First-principles data

According to HISS + one-dimensional multiphonon theory with HSE06 coupling, Nb on Hf's site next to Si on Hf's site in monoclinic HfO2 (space group P21/c) (net spin 1 μB at charge 0 and 2 μB at charge -1, in a metastable form at charge -1) (remark: such values missed their lab check badly, and real capture can be far faster) has a direct multiphonon capture cross-section at 300 K (electron capture at charge 0) of 7.6e-15 cm².
At the r2SCAN with HSE06 band edges level, an Y_Al center in Al7BN8 (space group Cm) (an ordered alloy, on the 4b site with 4 N neighbours at a mean 1.90 Å, with the pure elements as reservoirs) (remark: not converged with the cell's size; not checked against measurements) shows a formation energy with Fermi level in mid gap of 1.23 eV.
At the PBEsol on HSE06 geometries level, F on C's site next to Ga on Si's site in 4H-SiC (space group P63mc) (4H polytype, charge +1, spin 1/2, on the hexagonal site of Si and the quasi-cubic site of C, about C1 symmetry, nucleus: Si with 4 C at 1.87 to 1.90 Å, 2.92 Å from the atom with the most spin) (remark: this charge is never the stable one; rough, as it's sensitive to the k-mesh; the isotropic part lacks core polarization) shows an isotropic ²⁹Si hyperfine coupling a of -38.6 MHz and an axial ²⁹Si hyperfine coupling b (A∥ = a + 2b) of -1.42 MHz.
According to r2SCAN with semicore states, an O atom (bonded to 1 In and 2 Ga at 1.84 to 2.18 Å) in a-In–Ga–Zn–O with cation ratio In:Ga:Zn = 1:3:2 (defect-free, quenched sample 8) (remark: such values missed their lab check; a learned potential made the glass) has a quadrupole coupling C_Q of ¹⁷O of 4.65 MHz.